Computed values

HSE06 predicts that AuScCl4 in C2/m (at 6 GPa) has a calculated band gap of 2.00 eV.